Computed values

| Compound | Symmetry | Theory | Compression modulus [GPa] |
|---|---|---|---|
| N<sub>4</sub>ScTi<sub>3</sub> | Pm-3m | PET-OMat-S (machine-learned potential) | 249 |
| AsGa<sub>2</sub>In<sub>4</sub>Sb<sub>5</sub> | P3m1 | PET-OMAD-S (machine-learned potential) | 44 |
| Li3BIn | Pm-3m | GGA-PBE | 28 |
| Cs<sub>2</sub>F<sub>6</sub>Sn | P-3m1 | GGA-PBE | 19 |
| HgTi<sub>3</sub> | Pm-3m | DFT-LDA | 139 |
| CaLi<sub>4</sub>N<sub>2</sub> | I4<sub>1</sub>/amd | MACE-MPA-0 (machine-learned potential) | 61 |
| 1T-SSeSn | - | PBE+D3(BJ) | 35 |
| C<sub>8</sub>GeSn | R3m | SevenNet-0 (machine-learned potential) | 265 |
| P<sub>4</sub>Sn<sub>3</sub> | P6<sub>3</sub>/m | PET-MAD-S 1.6 (machine-learned potential) | 48 |
| In<sub>4</sub>SSe<sub>3</sub> | Pm | PBE+D3(BJ) | 28 |
| Al<sub>2</sub>C<sub>4</sub>Ti<sub>3</sub>W<sub>3</sub> | P-3m1 | GGA-PBE | 207 |
| MoN<sub>2</sub>Zr | P-3m1 | MACE-MPA-0 (machine-learned potential) | 274 |